{"compound": "MoGeSi", "space_group": "I4mm", "system": "(110) surface, 9.2 Å film", "method": "DFT (PBEsol)", "mean distance to the nearest neighbour [Å]": 2.554, "distance between the film's outermost nuclei [Å]": 7.082, "shortest distance between two atoms [Å]": 2.504}
{"compound": "MnP-type PdSi", "space_group": "Pnma", "system": "(010) surface, 5.2 Å film", "method": "DFT (PBE)", "mean distance to the nearest neighbour [Å]": 2.407, "distance between the film's outermost nuclei [Å]": 3.153, "shortest distance between two atoms [Å]": 2.398}
{"compound": "In2N5Sc2Y(010) slab", "space_group": "Imm2, No. 44", "system": "9.4 Å thick film", "method": "DFT (PBE)", "mean distance to the nearest neighbour [Å]": 2.272, "distance between the film's outermost nuclei [Å]": 7.183, "shortest distance between two atoms [Å]": 2.170}
{"compound": "AlN4Sc3(010) slab", "space_group": "C2/m, No. 12", "system": "7.7 Å thick film", "method": "DFT (r2SCAN)", "mean distance to the nearest neighbour [Å]": 2.040, "distance between the film's outermost nuclei [Å]": 6.161, "shortest distance between two atoms [Å]": 1.874}
{"compound": "S3SeW2", "space_group": "Cm, No. 8", "system": "two-dimensional (2D) nanosheet, 2-layer", "method": "PBE+D3(BJ)", "mean distance to the nearest neighbour [Å]": 2.427, "height between the outermost atoms [Å]": 9.707, "mean spacing of the layers [Å]": 6.179}
{"compound": "chalcopyrite magnesium silicon arsenide(110) slab", "system": "4.2 Å thick film", "method": "DFT (r2SCAN)", "mean distance to the nearest neighbour [Å]": 2.329, "distance between the film's outermost nuclei [Å]": 3.164, "shortest distance between two atoms [Å]": 2.235}
{"compound": "FeB-type MnB", "space_group": "Pnma", "system": "(001) surface, 8.2 Å film", "method": "DFT (PBE)", "mean distance to the nearest neighbour [Å]": 1.935, "distance between the film's outermost nuclei [Å]": 7.002, "shortest distance between two atoms [Å]": 1.697}
{"compound": "Ti2GeSi3", "space_group": "C2", "system": "(100) surface, 8.4 Å film", "method": "DFT (PBEsol)", "mean distance to the nearest neighbour [Å]": 2.534, "distance between the film's outermost nuclei [Å]": 6.455, "shortest distance between two atoms [Å]": 2.489}
{"compound": "Pb3Se2Te", "space_group": "P21/m", "system": "(010) surface, 8.8 Å film", "method": "DFT (PBEsol)", "mean distance to the nearest neighbour [Å]": 2.887, "distance between the film's outermost nuclei [Å]": 6.980, "shortest distance between two atoms [Å]": 2.847}
{"compound": "Mo4Ta(110) slab", "space_group": "I4/m, No. 87", "system": "14.9 Å thick film", "method": "DFT (LDA)", "mean distance to the nearest neighbour [Å]": 2.635, "distance between the film's outermost nuclei [Å]": 13.55, "shortest distance between two atoms [Å]": 2.483}
{"compound": "CoO2Pt delafossite(11-20) slab", "system": "7.0 Å thick film", "method": "DFT (PBEsol)", "mean distance to the nearest neighbour [Å]": 1.886, "distance between the film's outermost nuclei [Å]": 5.589, "shortest distance between two atoms [Å]": 1.836}
{"compound": "nickel monoaluminide (NiAl)", "system": "slab cut parallel to the (110) plane, ≈10 Å thick, Al → In substitution at the outermost Al sites", "method": "DFT (PBEsol)", "mean distance to the nearest neighbour [Å]": 2.449, "height between the outermost atoms [Å]": 9.052, "distance from a replaced site to the nearest atom of the rest of the film [Å]": 2.553}
{"compound": "quartz-type germanium dioxide(0001) slab", "system": "7.7 Å thick film", "method": "DFT (PBE)", "mean distance to the nearest neighbour [Å]": 1.784, "distance between the film's outermost nuclei [Å]": 5.627, "shortest distance between two atoms [Å]": 1.757}
{"compound": "HfZrSe4", "space_group": "R-3m", "system": "(11-20) surface, 9.9 Å film", "method": "DFT (PBEsol)", "mean distance to the nearest neighbour [Å]": 2.618, "distance between the film's outermost nuclei [Å]": 9.128, "shortest distance between two atoms [Å]": 2.604}
{"compound": "GeSiP2", "space_group": "Cm", "system": "sheet, 1 layer", "method": "PBE+D3(BJ)", "mean distance to the nearest neighbour [Å]": 2.301, "height between the outermost atoms [Å]": 4.834, "lattice constant a [Å]": 3.591, "lattice constant b [Å]": 20.68}
{"compound": "NaO2", "space_group": "Pnnm", "system": "(010) surface, 13.9 Å film", "method": "DFT (PBEsol)", "mean distance to the nearest neighbour [Å]": 1.669, "distance between the film's outermost nuclei [Å]": 12.13, "shortest distance between two atoms [Å]": 1.334}